Simulation summary

Task: estimate the optB88-vdW//rev-vdW-DF2 result for the reaction Cu(hfac)(cod)* → Cu(hfac)* + cod* on Al-terminated θ-CuAl2(001) precovered with 13.7 H per nm² (1.83 nm² cell, cod: 1,5-cyclooctadiene, hfac: hexafluoroacetylacetonate) (remark: the same calculation in rev-vdW-DF2 missed its lab check on clean surfaces' barriers; the barrier may be too high, as the path starts above the reactants' lowest state; the surface itself rearranges; the layer rearranges into a higher form than its reference, and a lower one may exist; may include a further rebuilding of the surface; the path may rise further; any barrier to entering the layer is left out; only an estimate, as no saddle converged; further bonds break past the saddle).
Answer: energy of the activated complex relative to the reactant in the gas phase -2.35 eV

Task: estimate the RPBE//rev-vdW-DF2 result for the elementary step Si₃H₈* → SiH₃SiH₂SiH₂* + H* on the F-precovered (5.1 per nm²) Si-terminated IrSi(011) surface, axes b < a < c (1.57 nm² cell) (remark: any barrier to entering the layer is left out).
Answer: energy of the activated complex relative to the reactant in the gas phase 0.44 eV

Task: estimate the rev-vdW-DF2 result for *CH₃CH(CH₃)OH → *CH₃CH(CH₃)O + *H on Mo(110) predosed with chlorine to 8.0 atoms nm⁻² (1.12 nm² cell) (remark: this method missed its lab check on clean surfaces' barriers; any barrier to entering the layer is left out).
Answer: energy of the activated complex relative to the reactant in the gas phase 0.21 eV

Task: estimate the RPBE//rev-vdW-DF2 result for the reaction Si3H8* → SiH3SiH2* + SiH3* on Si-terminated C54-TiSi2(111) precovered with 4.4 CH3CH(CH3)O per nm² (1.36 nm² cell) (remark: the layer has a lower arrangement that the search missed; the saddle has no imaginary mode on a rigid slab; the surface itself rearranges; counts from the reactant's rearranged layer; the top may be too high, as its layer is in a higher form than the reactant's; the search may have missed a lower arrangement of the layer).
Answer: energy of the activated complex relative to the reactant in the gas phase 4.11 eV